Calculated properties

At the rev-vdW-DF2 level, a free-standing 2D crystal of Pt4S2Se3Te3 (remark: doubtful) shows an ionization energy of 4.21 eV.

According to DFT-PBEsol, the (010) monoclinic Cu2CdGeSSe3 surface [Cm] (8.0-Å-thick slab) has an ionization energy of 5.42 eV.

According to DFT-PBEsol, the (100) monoclinic YHOSe surface [P21/m] (10.3-Å-thick slab) has an ionization energy of 5.25 eV.

According to DFT-PBEsol, the (11-20) rhombohedral Sr2CuO2Br surface [R-3m] (4.0-Å-thick slab) has an ionization energy of 3.26 eV.

At the PBEsol+D3 level, the (010) monoclinic Al2PN surface [Cm] (10.4-Å-thick slab) shows an ionization energy of 5.51 eV.

At the rVV10 level, a sheet of LiTlCl4 [C2/m] (3 layers) shows an ionization energy of 8.06 eV.

According to DFT-PBEsol, the (010) monoclinic Zn3Se2Te surface [Cc] (18.4-Å-thick slab) has an ionization energy of 5.43 eV.

At the DFT-PBEsol level, the (110) cubic Cs2KIrH6 surface [Fm-3m] (12.4-Å-thick slab) shows an ionization energy of 3.44 eV.

According to DFT (r2SCAN), the (010) monoclinic In4PAs3 surface [Cm] (10.7-Å-thick slab) has an ionization energy of 5.16 eV.

According to DFT (LDA), a free-standing 2D crystal of hexagonal AsSeCl [P63mc] (layer number N = 1) (remark: doubtful) has an ionization energy of 6.76 eV.

According to r²SCAN+D3(BJ), a free-standing 2D crystal of orthorhombic ZrGeSeTe3 [Cmc21] (layer number N = 1) has an ionization energy of 5.07 eV.

According to hybrid DFT (HSE06), the (10-10) trigonal Ga2AlAs3 surface [P31m] (12.0-Å-thick slab) has an ionization energy of 5.57 eV.